Crystal & System & Theory & Remark & Hf 4f7/2 binding energy (referenced to the vacuum level of the adsorbate-free surface, calibrated to one measured line) [eV] \\
\hline
amorphous HfO2 with 6.7 OH per nm² & surface Hf atom (bonded to 6 O, and to N of the adsorbate; 3.0 Å below the adsorbate-free surface's top heavy atom) beside intact adsorbed Al(NMe2)3, coverage 0.84 per nm² & HSE06 ΔSCF on r²SCAN+rVV10 geometries & its lab check passed, but had no case like this; one small patch, and a learned potential made the glass; its calibration, in a metal, may not carry over; at best metastable, as a reacted form is lower; less sure for a transition metal in a compound & 20.90 \\